First-principles data

* InGaNAs [Pm, monoclinic], (001) in-plane biaxial strain of +0.5%: DFT (PBE) lattice constant a 6.628 Å, unit-cell parameter b 3.780 Å, lattice parameter c 12.79 Å, volumetric mass density 5.760 g cm⁻³, ⟨d_NN⟩ 2.190 Å, shortest In–neighbor distance in the first coordination shell 2.184 Å
* MnBi2Te4 [R-3m]: r2SCAN meta-GGA magnetic moment per atom 0.71 μ_B/atom